## cubic Au6InSn [Fm-3m, #225]
MS2 results
V/N: 18 A^3/atom

## tetragonal ordered BaS0.5Te0.5 [P4/mmm, #123]
PET-OMAD-S+D3(BJ) (machine-learned potential) results
V/N: 36 A^3/atom